Formula	System	Functional	Remark	Result
Fm-3m Pd(111) on P3121 GeO2(10-11)	-	r²SCAN+rVV10	-	shortest nearest-neighbour distance across the interface 2.14 Å
β-Al1.25In0.5Ga0.25O3/β-In0.25Ga1.75O3 on β-Ga2O3(001)	-	a dielectric-dependent hybrid+SOC	-	CBO (β-In0.25Ga1.75O3 relative to β-Al1.25In0.5Ga0.25O3) -0.562 eV; calculated energy gap of β-Al1.25In0.5Ga0.25O3 5.597 eV; calculated energy gap of β-In0.25Ga1.75O3 4.863 eV
Co2Si contact to Si(111), with Ge segregated at the interface	-	r²SCAN with HSE06 band edges	this method failed its lab check	n-type Schottky barrier height 0.63 eV; p-type Schottky barrier height 0.49 eV
R-3m BaSiF6(11-20) on P-3m1 CaMg2Sb2(0001)	-	r²SCAN+rVV10 with HSE06 band edges	-	VBO (BaSiF6 relative to CaMg2Sb2) -7.31 eV; CBO (BaSiF6 relative to CaMg2Sb2) 1.83 eV
HfSe3(001) [P2_1/m]/B6P(10-11) [R-3m] interface	-	r²SCAN+rVV10	-	shortest nearest-neighbour distance across the interface 1.96 Å; interface dipole potential step ΔV -0.71 eV
ML GeSe supported on Re(0001)	-	r²SCAN+rVV10 with HSE06 band edges	the sheet didn't stay whole; this method failed a lab check: a barrier's change between two contacts, against spectra	n-type Schottky barrier height 0.901 eV; p-type Schottky barrier height 0.969 eV
Ge impurity on the Ga site at the Pt(311)/GaN(10-10) interface	2.02 × 10¹⁴ atoms per square centimeter	r²SCAN	a lone dopant may differ; an idealized interface; this method failed its lab check on Si and Ge	ΔφBn, doped minus clean interface -0.36 eV
InGaAs2(112) [P-4m2] [zincblende (110)] on a SrBiO3(010) [P2_1/c] substrate	-	r²SCAN+rVV10 with HSE06 band edges	-	VBO (InGaAs2 relative to SrBiO3) 0.74 eV; CBO (InGaAs2 relative to SrBiO3) 0.21 eV
Pbcn Rh2O3(001) on Fm-3m ZrO2(110)	-	r²SCAN+rVV10 with HSE06 band edges	-	VBO (Rh2O3 relative to ZrO2) 0.58 eV; CBO (Rh2O3 relative to ZrO2) -1.85 eV
P-1 HfZrO4(110) on P63/mmc Ti(10-10), which rearranged	-	r²SCAN+rVV10	this method missed its lab check	ion-clamped dielectric constant of the film perpendicular to its plane 4.84
ZrO2(210) [Pca2_1]/WC(11-20) [P-6m2] interface	-	r²SCAN+rVV10	this method missed its lab check	ion-clamped dielectric constant of the film perpendicular to its plane 4.98
R-3m PtCoO2(0001) on I41/amd ThCl4(100)	-	r²SCAN+rVV10 with HSE06 band edges	this method failed a lab check: a barrier's change between two metals on one substrate	n-type Schottky barrier height 0.53 eV; p-type Schottky barrier height 4.55 eV
CdW on amorphous HfO2	-	r²SCAN with HSE06 band edges	a learned potential made the glass; doubtful	p-type Schottky barrier height 4.076 eV
a-B0.8La0.2O1.5/4H-SiC gate stack	-	r²SCAN	a learned potential made the glass	insulator mass density ρ 3.041 g/cm³; high-frequency dielectric constant of the insulator 2.579
Pd contact to Ga2AsP(001)	-	r²SCAN	-	interface energy -1.31 J m⁻²
Pt2Si contact to Si(110), with Ga segregated at the interface	-	r²SCAN	-	interface energy 0.50 J m⁻²